Task: estimate the PBEsol result for Mg3CdHf4Pd6 (Pm).
Answer: cell volume per atom 18.3 Å3/atom